Calculated properties

CuAl3Sb2Te2 in Pmc21 was studied in DFT (r2SCAN), where its density equals 4.70 g/cm³, its energy above competing phases equals 23 meV/atom and its cohesive energy equals 3.37 eV/atom.
Within DFT (r2SCAN), orthorhombic Pd3LiH4 in Pbam, no. 55 is found to have a magnetic moment of 0.00 μB/atom.
Within perturbation theory (r2SCAN), HgCd2ZnSb4 in P21 (temperature: 600, bands: hse06, carriers: holes, doping: 19) is found to have an electronic permittivity, as AMSET was given it of 25.4.
Within a thermal average over PBEsol's bands (fitted to HSE06's), CsPrS2 in R-3m is found to have an electrons' conductivity mass on HSE06's bands of 0.518 mₑ and a holes' conductivity mass on HSE06's bands of 1.097 mₑ.